gaseous InFBr2, name: dibromofluoroindium
functional: binary-encounter-Bethe (BEB) theory on G0W0 levels//ωB97X-D3(BJ)
remark: this method missed its lab check
peak total electron-impact ionization cross section: 12.7 Å²

one F atom on freestanding h-BN monolayer with a V_B defect having its 3 rim sites occupied by substitutional O, permeation TS
functional: RPBE-D3(0) on r2SCAN+rVV10 geometries
remark: bonds of the sheet break open
net spin moment: 1 μB

clean Ge(100)-p(2×2) surface with asymmetric dimers, surface Ge atom (bonded to 3 Ge, and to Al of the adsorbate; 0.3 Å below the adsorbate-free surface's top heavy atom) beside intact adsorbed AlCl3, adsorbed at an areal density of 0.78/nm²
functional: HSE06 ΔSCF on r2SCAN+rVV10 geometries
remark: its lab check passed, but had no case like this; a 3p hole stands in for the 3d one
core-level Ge 3d5/2 binding energy (from the vacuum level of the adsorbate-free surface, calibrated to one measured line): 33.68 eV
core-level Ge 3d5/2 binding-energy shift (relative to the substrate's own line): -0.14 eV

bare GaAs(110), band of the symmetric Si-C stretch of CH3 bonded to Si (one mode per cell) at the reacting site after the step SiMe3(NMe2) → SiMe3* + NMe2*, 1.4 nm² supercell
functional: rev-vdW-DF2
remark: the product may have lower forms
mean length of the stretching bonds: 1.878 Å